nickel in #225, B on an interstitial site at the 90° (edge) 1/2⟨110⟩ dislocation, b = 1/2⟨110⟩, line direction ⟨112⟩, slip plane (111), defect spacing of 8.7 Å along the line
functional: RPBE
distance from B to its nearest atom (at the core): 1.92 Å
Löwdin charge of B (at the core): -1.15 e
Hirshfeld moment of B (at the core): 0.04 μB
distance of its best site from the core's centre: 0.6 Å
excess Voronoi volume of its best site in the clean core: 1.6 %

carborundum in #186, interstitial B at the core of the basal 90° Shockley partial dislocation with Si core atoms, 4H polytype, Burgers vector 1/3⟨1-100⟩, line along ⟨11-20⟩, glide plane (0001), core structure: glide set, with the single-period reconstruction, one defect per 12.3 Å of line
functional: DFT (r2SCAN)
distance from B to its nearest atom (at the core, charge +1): 1.47 Å
Löwdin charge of B (at the core, charge +1): -0.47 e
distance of its best site from the core's centre (charge +1): 0.8 Å
excess Voronoi volume of its best site in the clean core (charge +1): 7.2 %